Simulation summary

With Boltzmann equation in r2SCAN+rVV10, we obtain for orthorhombic yttrium gold oxide Y<sub>3</sub>AuO (Pnma) (temperature: 300) a ⟨Γ/ω⟩ (phonon BTE, r2SCAN, 300 K) of 1.64 % and a proportion of κ<sub>L</sub> due to wave-like phonon tunnelling at 300 K (Boltzmann equation, r2SCAN) of 7.09 %.

Calculations on triclinic lithium samarium molybdate (LiSmMo<sub>2</sub>O<sub>8</sub>) (P1) (temperature: 300) with Boltzmann equation in r2SCAN yield a ⟨Γ/ω⟩ (phonon BTE, r2SCAN, 300 K) of 33.93 %.

Calculations on monoclinic copper aluminum selenide Cu<sub>2</sub>AlSe<sub>3</sub> (Cc) with Boltzmann equation in r2SCAN yield a ⟨Γ/ω⟩ (phonon BTE, r2SCAN, 300 K) of 1.41 %.

With Boltzmann equation in r2SCAN, we obtain for tetragonal BaH(OH) (P4/nmm) a ⟨Γ/ω⟩ (phonon BTE, r2SCAN, 300 K) of 27.36 %.

Calculations on Th3P4-type hafnium(IV) nitride with Boltzmann equation in r2SCAN yield a ⟨Γ/ω⟩ (phonon BTE, r2SCAN, 300 K) of 1.37 %.

Calculations on TlAlSiO4 (Pnma) with Boltzmann equation in r2SCAN yield a ⟨Γ/ω⟩ (phonon BTE, r2SCAN, 300 K) of 21.55 %.

Calculations on RbBrO3 (R3m) with Boltzmann equation in r2SCAN yield a ⟨Γ/ω⟩ (phonon BTE, r2SCAN, 300 K) of 9.70 %.

With Boltzmann equation in r2SCAN+rVV10, we obtain for BiIn3Te2 (P-3m1) (temperature: 300, grain: 20) a ⟨Γ/ω⟩ (phonon BTE, r2SCAN, 300 K) of 3.50 %.

Calculations on tetragonal copper mercury gallium selenide CuHg<sub>2</sub>GaSe<sub>4</sub> (I-4) (temperature: 300) with Boltzmann equation in r2SCAN+rVV10 yield a ⟨Γ/ω⟩ (phonon BTE, r2SCAN, 300 K) of 5.20 % and a proportion of κ<sub>L</sub> due to wave-like phonon tunnelling at 300 K (Boltzmann equation, r2SCAN) of 12.00 %.

With Boltzmann equation in r2SCAN, we obtain for orthorhombic cesium telluride Cs<sub>2</sub>Te<sub>3</sub> (Cmc2<sub>1</sub>) a ⟨Γ/ω⟩ (phonon BTE, r2SCAN, 300 K) of 4.69 %.

With Boltzmann equation in r2SCAN, we obtain for hexagonal Ti<sub>8</sub>Al<sub>4</sub>C<sub>3</sub>O (P6<sub>3</sub>/mmc) (temperature: 300, grain: 20) a ⟨Γ/ω⟩ (phonon BTE, r2SCAN, 300 K) of 0.44 %.

Calculations on orthorhombic lithium beryllium iodide Li<sub>2</sub>BeI<sub>4</sub> (Pnma) (temperature: 300) with Boltzmann equation in r2SCAN+rVV10 yield a ⟨Γ/ω⟩ (phonon BTE, r2SCAN, 300 K) of 18.12 %.

With Boltzmann equation in r2SCAN, we obtain for LiInO2 (I41/amd) a ⟨Γ/ω⟩ (phonon BTE, r2SCAN, 300 K) of 19.91 %.

Calculations on Cs2Sb4S7 (C2/c) with Boltzmann equation in r2SCAN+rVV10 yield a ⟨Γ/ω⟩ (phonon BTE, r2SCAN, 300 K) of 9.39 %.

With Boltzmann equation in r2SCAN, we obtain for BaZnF4 (Cmc21) a ⟨Γ/ω⟩ (phonon BTE, r2SCAN, 300 K) of 10.40 %.

Calculations on NaGaTe2 (#140) with Boltzmann equation in r2SCAN yield a ⟨Γ/ω⟩ (phonon BTE, r2SCAN, 300 K) of 10.11 %.

Calculations on tetragonal silver iron iodide Ag<sub>2</sub>FeI<sub>4</sub> (I-42m) with Boltzmann equation in r2SCAN yield a ⟨Γ/ω⟩ (phonon BTE, r2SCAN, 300 K) of 8.41 %.

With Boltzmann equation in r2SCAN, we obtain for HgTe (F-43m) a ⟨Γ/ω⟩ (phonon BTE, r2SCAN, 300 K) of 8.30 %.

Calculations on orthorhombic Pm<sub>2</sub>SiO<sub>4</sub>Se (Pbcm) (temperature: 300) with Boltzmann equation in r2SCAN yield a ⟨Γ/ω⟩ (phonon BTE, r2SCAN, 300 K) of 1.62 % and a proportion of κ<sub>L</sub> due to wave-like phonon tunnelling at 300 K (Boltzmann equation, r2SCAN) of 9.86 %.

With Boltzmann equation in r2SCAN, we obtain for LiSmSe2 (R-3m) a ⟨Γ/ω⟩ (phonon BTE, r2SCAN, 300 K) of 16.80 %.

With Boltzmann equation in r2SCAN, we obtain for hexagonal zirconium molybdenum nitride ZrMoN<sub>2</sub> (P6<sub>3</sub>/mmc) (temperature: 300) a ⟨Γ/ω⟩ (phonon BTE, r2SCAN, 300 K) of 0.60 % and a proportion of κ<sub>L</sub> due to wave-like phonon tunnelling at 300 K (Boltzmann equation, r2SCAN) of 1.00 %.

With Boltzmann equation in r2SCAN+rVV10, we obtain for orthorhombic silicon monoselenide (SiSe) (Cmc2<sub>1</sub>) a ⟨Γ/ω⟩ (phonon BTE, r2SCAN, 300 K) of 1.32 %.

Calculations on orthorhombic magnesium zinc oxide Mg<sub>2</sub>ZnO<sub>3</sub> (Immm) (temperature: 300) with Boltzmann equation in r2SCAN yield a ⟨Γ/ω⟩ (phonon BTE, r2SCAN, 300 K) of 1.89 % and a proportion of κ<sub>L</sub> due to wave-like phonon tunnelling at 300 K (Boltzmann equation, r2SCAN) of 3.14 %.

Calculations on tetragonal ordered Hg<sub>0.75</sub>Zn<sub>0.25</sub>Se (I-42m) with Boltzmann equation in r2SCAN+rVV10 yield a ⟨Γ/ω⟩ (phonon BTE, r2SCAN, 300 K) of 9.40 %.

With Boltzmann equation in r2SCAN, we obtain for monoclinic Ag<sub>2</sub>HgGeS<sub>4</sub> (Pc) a ⟨Γ/ω⟩ (phonon BTE, r2SCAN, 300 K) of 8.75 %.

With Boltzmann equation in r2SCAN, we obtain for rhombohedral CsK(BH<sub>4</sub>)<sub>2</sub> (R-3m) a ⟨Γ/ω⟩ (phonon BTE, r2SCAN, 300 K) of 33.40 %.

Calculations on hexagonal titanium molybdenum nitride TiMoN<sub>2</sub> (P6<sub>3</sub>/mmc) (temperature: 300) with Boltzmann equation in r2SCAN yield a ⟨Γ/ω⟩ (phonon BTE, r2SCAN, 300 K) of 0.60 % and a proportion of κ<sub>L</sub> due to wave-like phonon tunnelling at 300 K (Boltzmann equation, r2SCAN) of 0.38 %.

Calculations on orthorhombic silver bismuth oxide Ag<sub>2</sub>BiO<sub>3</sub> (Pnn2) with Boltzmann equation in r2SCAN yield a ⟨Γ/ω⟩ (phonon BTE, r2SCAN, 300 K) of 20.42 %.

With Boltzmann equation in r2SCAN, we obtain for ZnSnF4 (P-1) a ⟨Γ/ω⟩ (phonon BTE, r2SCAN, 300 K) of 20.98 %.

Calculations on rhombohedral Y<sub>2</sub>SiTe (R-3m) (temperature: 300, grain: 1) with Boltzmann equation in r2SCAN+rVV10 yield a ⟨Γ/ω⟩ (phonon BTE, r2SCAN, 300 K) of 0.46 % and a proportion of κ<sub>L</sub> due to wave-like phonon tunnelling at 300 K (Boltzmann equation, r2SCAN) of 0.37 %.

Calculations on scheelite-type rubidium pertechnetate (I4<sub>1</sub>/a) with Boltzmann equation in r2SCAN yield a ⟨Γ/ω⟩ (phonon BTE, r2SCAN, 300 K) of 13.96 %.

Calculations on orthorhombic Ti<sub>4</sub>Al<sub>2</sub>CO (Pmma) (temperature: 300, grain: 20) with Boltzmann equation in r2SCAN yield a ⟨Γ/ω⟩ (phonon BTE, r2SCAN, 300 K) of 0.48 % and a proportion of κ<sub>L</sub> due to wave-like phonon tunnelling at 300 K (Boltzmann equation, r2SCAN) of 1.18 %.